{"formula": "otherwise H-covered Ge(001)-2×1", "case": "reaction SiH2CH3* + H* → SiH2* + CH4(g) (elimination from an adsorbed fragment; the group's CH3 leaves with the other site's H) at neighbouring atoms of two dimers in one row (Ge-SiH2CH3 and Ge-H), 2.56 nm² cell", "xc": "r2SCAN+rVV10", "d(C–H) at the TS (bond formed) [Å]": 1.26, "TS bond length of the Si–C bond that is cleaved [Å]": 2.10, "TS bond length of the Ge–H bond that is cleaved [Å]": 2.12, "lower bound on the TS imaginary frequency [cm-1]": 611}
{"formula": "H-covered diamond(110)", "case": "reaction CH3(g) + H* → CH4(g) (abstraction by a radical) at a surface C atom, 1.07 nm² cell", "xc": "r2SCAN+rVV10", "d(C–H) at the TS (bond formed) [Å]": 1.47, "TS bond length of the C–H bond that is cleaved [Å]": 1.29, "lower bound on the TS imaginary frequency [cm-1]": 1504}